Simulation summary

| crystal | space group | case | method | result |
|---|---|---|---|---|
| Ca2MnSe3 | Cmcm | - | r2SCAN meta-GGA | max. atomic spin moment ms 4.289 Bohr magnetons |
| Sn2PbTeO4Br2 | Amm2 | - | HSE06 hybrid DFT | theoretical electronic band gap 2.14 eV |
| K2CdGeO4 | I-4 | - | DFT-LDA | conduction-band effective mass 0.39 mₑ |
| (10-10) Ti2RuAl3 surface | P6_3/mmc | slab thickness = 4.4 Å | DFT (PBEsol) | WF 3.87 eV |
| (100) In3Sn surface | I4/mmm | slab thickness = 4.7 Å | HISS | WF 4.21 eV |
| (100) Zr2WSi2 surface | P4/mbm | slab thickness = 10.0 Å | r2SCAN+SOC | surface energy γ 2.66 J/m² |
| chalcopyrite AgGaTe2 | - | Co_Ga, substituted fraction x = 1/8 | SOGGA11 | net spin magnetic moment per cell 1.999 Bohr magnetons; max. atomic spin moment ms 1.505 Bohr magnetons |
| Pr2Ni2O3N | Fmmm | - | DFT (PBEsol) | volumetric mass density 8.179 g/cm^3; average nearest-neighbor distance 2.044 Å; lattice parameter a 6.401 Å; b-axis length 7.632 Å; lattice constant c 7.666 Å; avg. distance from O to its 2 NNs 1.930 Å |